Calculated properties

When Sn in Si(001) under +4% strain exposed to F at Δμ_F = −0.45 eV is calculated with LDA, the surface energy is 1.08 J/m², the clearing potential is -0.737 eV, the distance to a phase boundary is 0.16 eV and the segregation energy is -0.102 eV.